DFT results

## Br4 F1 Pa1 [No. 87]
r2SCAN+rVV10 shifted to the HSE06 gap results
refractive index extrapolated to infinite wavelength: 1.92
optical dielectric constant: 3.68
refractive index at 589 nm: 2.00
Δn (long-wavelength limit): 0.364
double refraction for 589 nm light: 0.434
Vd: 14

## Bi1 N1 Sr2 Zn1 [No. 11]
r2SCAN shifted to the HSE06 gap with spin–orbit coupling results
refractive index extrapolated to infinite wavelength: 3.13
optical dielectric constant: 9.78
refractive index at 589 nm: 3.93
Δn (long-wavelength limit): 0.732
double refraction for 589 nm light: 0.499
energy at which direct absorption first reaches 1 per micrometre: 0.88 eV

## Sr3ZrF10 [Cmcm]
r2SCAN shifted to the HSE06 gap results
refractive index extrapolated to infinite wavelength: 1.52
optical dielectric constant: 2.32
refractive index at 589 nm: 1.53
Δn (long-wavelength limit): 0.024
double refraction for 589 nm light: 0.025
Vd: 97

## As1 K1 P2 Zn4 [No. 166]
r2SCAN shifted to the HSE06 gap results
refractive index extrapolated to infinite wavelength: 3.13
optical dielectric constant: 9.79
refractive index at 589 nm: 3.82
Δn (long-wavelength limit): 0.228
double refraction for 589 nm light: 0.513
energy at which direct absorption first reaches 1 per micrometre: 1.47 eV

## Cl6 V2 Zn1 [No. 12]
r2SCAN+U+rVV10 shifted to the HSE06 gap results
refractive index extrapolated to infinite wavelength: 1.89
optical dielectric constant: 3.57
refractive index at 589 nm: 1.92
Δn (long-wavelength limit): 0.080
double refraction for 589 nm light: 0.092
Vd: 35

## Al1 Cl6 V1 [No. 15]
r2SCAN+U+rVV10 shifted to the HSE06 gap results
refractive index extrapolated to infinite wavelength: 1.86
optical dielectric constant: 3.45
refractive index at 589 nm: 1.90
Δn (long-wavelength limit): 0.061
double refraction for 589 nm light: 0.072
Vd: 25

## Ag2 Ge1 Pb1 S4 [No. 40]
r2SCAN shifted to the HSE06 gap results
refractive index extrapolated to infinite wavelength: 2.71
optical dielectric constant: 7.37
refractive index at 589 nm: 2.99
Δn (long-wavelength limit): 0.054
double refraction for 589 nm light: 0.078
energy at which direct absorption first reaches 1 per micrometre: 2.43 eV

## Cu1 Ir1 S2 [No. 166]
r2SCAN shifted to the HSE06 gap results
refractive index extrapolated to infinite wavelength: 3.04
optical dielectric constant: 9.27
refractive index at 589 nm: 3.50
Δn (long-wavelength limit): 0.056
double refraction for 589 nm light: 0.086
energy at which direct absorption first reaches 1 per micrometre: 2.31 eV

## Ba1 Cd1 O1 Po1 [No. 186]
r2SCAN shifted to the HSE06 gap with spin–orbit coupling results
refractive index extrapolated to infinite wavelength: 2.63
optical dielectric constant: 6.92
refractive index at 589 nm: 2.69
Δn (long-wavelength limit): 0.356
double refraction for 589 nm light: 0.147
energy at which direct absorption first reaches 1 per micrometre: 0.94 eV

## Cs7 Fe2 O8 [No. 14]
r2SCAN+U shifted to the HSE06 gap results
refractive index extrapolated to infinite wavelength: 1.91
optical dielectric constant: 3.66
refractive index at 589 nm: 2.02
Δn (long-wavelength limit): 0.079
double refraction for 589 nm light: 0.201
energy at which direct absorption first reaches 1 per micrometre: 1.57 eV

## As2 Ca2 Cd1 [No. 36]
r2SCAN+rVV10 shifted to the HSE06 gap results
refractive index extrapolated to infinite wavelength: 3.04
optical dielectric constant: 9.22
refractive index at 589 nm: 3.69
Δn (long-wavelength limit): 0.119
double refraction for 589 nm light: 0.343
energy at which direct absorption first reaches 1 per micrometre: 1.77 eV

## I2 Sn2 Te1 [No. 166]
r2SCAN+rVV10 shifted to the HSE06 gap results
refractive index extrapolated to infinite wavelength: 3.52
optical dielectric constant: 12.4
refractive index at 589 nm: 4.73
Δn (long-wavelength limit): 0.192
double refraction for 589 nm light: 0.227
energy at which direct absorption first reaches 1 per micrometre: 1.64 eV

## F1 O7 Sb3 [No. 65]
r2SCAN shifted to the HSE06 gap results
refractive index extrapolated to infinite wavelength: 1.97
optical dielectric constant: 3.90
refractive index at 589 nm: 2.08
Δn (long-wavelength limit): 0.044
double refraction for 589 nm light: 0.093
energy at which direct absorption first reaches 1 per micrometre: 1.85 eV

## Cu3 Dy3 Sb4 [No. 220]
r2SCAN shifted to the HSE06 gap results
remark: 4f levels left out
refractive index extrapolated to infinite wavelength: 4.60
optical dielectric constant: 21.2
refractive index at 589 nm: 5.08
energy at which direct absorption first reaches 1 per micrometre: 0.82 eV
calculated offset of the absorption onset above the band gap: 0.22 eV
energy at which direct absorption first reaches 10 per micrometre: 1.42 eV

## Bi1 K1 Po2 [No. 166]
r2SCAN+rVV10 shifted to the HSE06 gap results
refractive index extrapolated to infinite wavelength: 3.83
optical dielectric constant: 14.7
refractive index at 589 nm: 4.71
Δn (long-wavelength limit): 0.667
double refraction for 589 nm light: 0.322
energy at which direct absorption first reaches 1 per micrometre: 1.05 eV

## Al1 Cr1 Ir1 O6 [No. 102]
r2SCAN+U shifted to the HSE06 gap results
refractive index extrapolated to infinite wavelength: 4.16
optical dielectric constant: 17.3
refractive index at 589 nm: 1.36
Δn (long-wavelength limit): 0.103
double refraction for 589 nm light: 0.695
energy at which direct absorption first reaches 1 per micrometre: 0.81 eV